First-principles data

With DFT-r2SCAN, we obtain for zirconium nitride (ZrN) (Fm-3m) (triaxial tension, σ_1 = σ_2 = σ_3) (remark: not checked against measurements; in r2SCAN an instability sets in before the peak) an ideal hydrostatic tensile strength (first peak of the true stress) of 44.3 GPa, an engineering mean linear strain at the peak stress of 16 % and a ratio of the ideal strength to the triaxial modulus 3B of 0.056.